{"compound": "Mg3Ti2Ru", "space_group": "P4/mmm", "method": "DFT-LDA", "E_form [eV per atom]": -0.1}
{"compound": "Cs4SeTe", "space_group": "P4/mmm, #123", "method": "mTASK", "electron band mass [m_0]": 0.69}
{"compound": "Cu2STe", "space_group": "R3m, #160", "method": "DFT (PBEsol)", "wavenumber of the lowest-lying optical phonon at the Brillouin zone centre (negative if imaginary) [1/cm]": 48.43}
{"compound": "CdCu2GeSeS3", "space_group": "P1, #1", "method": "PET-OMat-S (machine-learned potential)", "E_form [eV per atom]": -0.4}
{"compound": "In5P4As", "space_group": "Imm2, #44", "method": "DFT-LDA", "cell volume per atom [Å³/atom]": 25}
{"compound": "hafnium diantimonide", "space_group": "I4/mcm, #140", "method": "vdW-DF-C09", "density of states within about 0.2 eV of the Fermi energy [states/eV per atom]": 0.235}
{"compound": "Al3NiCoRu", "space_group": "P4mm, #99", "method": "hybrid DFT (HSE06)", "remark": "without LO-TO splitting", "highest-frequency Γ mode without LO–TO splitting [1/cm]": 416}
{"compound": "LaCaS2", "space_group": "P4/mmm, #123", "method": "DFT (PBEsol)", "resistivity ρ at 300 K [uOhm cm]": 13}
{"compound": "HfAl5", "space_group": "Cmmm", "system": "-1% uniaxial strain along [001]", "method": "PET-OMat-S (machine-learned potential)", "wavenumber of the lowest-lying optical phonon at the Brillouin zone centre (negative if imaginary) [1/cm]": 148.2}
{"compound": "Sn3HgPb2S6", "space_group": "C2/m, #12", "method": "optB88-vdW", "computed direct band gap [eV]": 0.645}
{"compound": "Al3GaN3As", "space_group": "Amm2, #38", "system": "on the lattice of GaAl3N3P", "method": "DFT (r2SCAN)", "density of states within about 0.2 eV of the Fermi energy [states/eV per atom]": 0.065}
{"compound": "NbW2", "space_group": "Cmcm, #63", "system": "-2.4% biaxial strain in the (100) plane", "method": "DFT (PBEsol)", "remark": "without LO-TO splitting", "highest-frequency Γ mode without LO–TO splitting [1/cm]": 279}